Computed values

We ran DFT-HSE06 on rhombohedral ordered W0.5Mo0.5O3 (R3m) (under biaxial strain of -1% in the (0001) plane) and found that its computed direct band gap is 3.344 eV, its energy relative to the unstrained structure is 2.343 meV atom⁻¹ and its average in-plane normal stress (+ tensile, − compressive) is -2.481 GPa.